Simulation summary

Calculations on WMoGe2Si2 (Amm2) (-0.5% biaxial strain in the (001) plane) with GGA-PBE yield a longest Mo–X distance (X = first-shell neighbor) of 2.754 angstrom and a lattice strain perpendicular to the (001) planes of 0.218 %.
Calculations on a 2D slab of WReS4 with GGA-PBE yield an average nearest-neighbour interatomic distance of 2.401 angstrom, a vertical height h between the lowest and highest atoms of 3.265 angstrom, a cell parameter a of 3.160 angstrom, a b-axis lattice constant of 5.551 angstrom and an average distance from the Re site to its 6 nearest neighbors of 2.409 angstrom.